Simulation summary

Compound  Space group  Theory  Result
Ag3F10K4  I4/mmm  r²SCAN  Ag 4d PDOS at EF (states/eV/Ag atom) 0.76; F 2p PDOS at EF (states/eV/F atom) 0.16
Bi4Br2Ir  C2/m  r²SCAN+rVV10  Ir 5d PDOS at EF (states/eV/Ir atom) 0.050; Bi 6s PDOS at EF (states/eV/Bi atom) 0.001; Bi 6p PDOS at EF (states/eV/Bi atom) 0.090; Br 4p PDOS at EF (states/eV/Br atom) 0.019
Ta6VW  Cmmm  r²SCAN  Ta 5d PDOS at EF (states/eV/Ta atom) 0.85; V 3d PDOS at EF (states/eV/V atom) 0.96; W 5d PDOS at EF (states/eV/W atom) 0.66
Eu2H6Ni  I4/mmm  r²SCAN  Eu 5d PDOS at EF (states/eV/Eu atom) 0.14; Eu 4f PDOS at EF (states/eV/Eu atom) 2.13; Ni 3d PDOS at EF (states/eV/Ni atom) 0.27; H 1s PDOS at EF (states/eV/H atom) 0.029
LuRh3B  Pm-3m  r²SCAN  Lu 5d PDOS at EF (states/eV/Lu atom) 0.050; Lu 4f PDOS at EF (states/eV/Lu atom) 0.001; Rh 4d PDOS at EF (states/eV/Rh atom) 0.98; B 2p PDOS at EF (states/eV/B atom) 0.018
MgIn15Bi4  P4/mmm  r²SCAN+rVV10  In 5s PDOS at EF (states/eV/In atom) 0.13; In 5p PDOS at EF (states/eV/In atom) 0.26; Bi 6s PDOS at EF (states/eV/Bi atom) 0.035; Bi 6p PDOS at EF (states/eV/Bi atom) 0.52
C3Ga3Nb4Sc2  C2/c  r²SCAN  Sc 3d PDOS at EF (states/eV/Sc atom) 0.87; Nb 4d PDOS at EF (states/eV/Nb atom) 0.83; Ga 4s PDOS at EF (states/eV/Ga atom) 0.049; Ga 4p PDOS at EF (states/eV/Ga atom) 0.28; C 2p PDOS at EF (states/eV/C atom) 0.090
Ba6In2N  Fm-3m  r²SCAN  Ba 5d PDOS at EF (states/eV/Ba atom) 0.49; In 5s PDOS at EF (states/eV/In atom) 0.019; In 5p PDOS at EF (states/eV/In atom) 1.20; N 2p PDOS at EF (states/eV/N atom) 0.055
Ca2NiSn2  Pmmn  r²SCAN  Ca 3d PDOS at EF (states/eV/Ca atom) 0.32; Ni 3d PDOS at EF (states/eV/Ni atom) 0.56; Sn 5s PDOS at EF (states/eV/Sn atom) 0.027; Sn 5p PDOS at EF (states/eV/Sn atom) 0.47
Mg3Au2Zn4  C2/m  r²SCAN  Au 5d PDOS at EF (states/eV/Au atom) 0.050; Zn 3d PDOS at EF (states/eV/Zn atom) 0.005
PdScZn2  Cmcm  r²SCAN  Sc 3d PDOS at EF (states/eV/Sc atom) 1.01; Pd 4d PDOS at EF (states/eV/Pd atom) 0.14; Zn 3d PDOS at EF (states/eV/Zn atom) 0.011
AgAl3La2Pt4  P-4m2  r²SCAN  La 5d PDOS at EF (states/eV/La atom) 0.64; La 4f PDOS at EF (states/eV/La atom) 0.088; Pt 5d PDOS at EF (states/eV/Pt atom) 0.38; Ag 4d PDOS at EF (states/eV/Ag atom) 0.052; Al 3p PDOS at EF (states/eV/Al atom) 0.48
CaPt2Zn9  I41/amd  r²SCAN  Ca 3d PDOS at EF (states/eV/Ca atom) 0.81; Pt 5d PDOS at EF (states/eV/Pt atom) 0.30; Zn 3d PDOS at EF (states/eV/Zn atom) 0.010
NpB2  P6/mmm  r²SCAN  Np 6d PDOS at EF (states/eV/Np atom) 0.20; Np 5f PDOS at EF (states/eV/Np atom) 1.19; B 2p PDOS at EF (states/eV/B atom) 0.15
Cs4PuS8Th3  R-3m  r²SCAN+rVV10  Th 6d PDOS at EF (states/eV/Th atom) 1.04; Th 5f PDOS at EF (states/eV/Th atom) 0.26; Pu 6d PDOS at EF (states/eV/Pu atom) 0.65; Pu 5f PDOS at EF (states/eV/Pu atom) 0.81; S 3p PDOS at EF (states/eV/S atom) 0.075
GdIrSi3  I4mm  r²SCAN  Gd 5d PDOS at EF (states/eV/Gd atom) 0.23; Gd 4f PDOS at EF (states/eV/Gd atom) 0.074; Ir 5d PDOS at EF (states/eV/Ir atom) 0.23; Si 3p PDOS at EF (states/eV/Si atom) 0.19
Au2La3Si3  Cmcm  r²SCAN  La 5d PDOS at EF (states/eV/La atom) 1.35; La 4f PDOS at EF (states/eV/La atom) 0.10; Au 5d PDOS at EF (states/eV/Au atom) 0.11; Si 3p PDOS at EF (states/eV/Si atom) 0.31
Ge5La8S  I-4  r²SCAN  La 5d PDOS at EF (states/eV/La atom) 0.99; La 4f PDOS at EF (states/eV/La atom) 0.085; Ge 4s PDOS at EF (states/eV/Ge atom) 0.008; Ge 4p PDOS at EF (states/eV/Ge atom) 0.13; S 3p PDOS at EF (states/eV/S atom) 0.050
Cu2PtSc8  C2/m  r²SCAN  Sc 3d PDOS at EF (states/eV/Sc atom) 0.55; Pt 5d PDOS at EF (states/eV/Pt atom) 0.16; Cu 3d PDOS at EF (states/eV/Cu atom) 0.053
AuCuPtSc  I-4m2  r²SCAN  Sc 3d PDOS at EF (states/eV/Sc atom) 0.64; Pt 5d PDOS at EF (states/eV/Pt atom) 0.12; Cu 3d PDOS at EF (states/eV/Cu atom) 0.070; Au 5d PDOS at EF (states/eV/Au atom) 0.044
MoPd3  R-3m  r²SCAN  Mo 4d PDOS at EF (states/eV/Mo atom) 1.56; Pd 4d PDOS at EF (states/eV/Pd atom) 0.92
In2MnNi9  P4/mmm  r²SCAN  Mn 3d PDOS at EF (states/eV/Mn atom) 0.36; Ni 3d PDOS at EF (states/eV/Ni atom) 0.64; In 5s PDOS at EF (states/eV/In atom) 0.12; In 5p PDOS at EF (states/eV/In atom) 0.18
Zr8C2O  C2/m  r²SCAN  Zr 4d PDOS at EF (states/eV/Zr atom) 0.53; C 2p PDOS at EF (states/eV/C atom) 0.088; O 2p PDOS at EF (states/eV/O atom) 0.039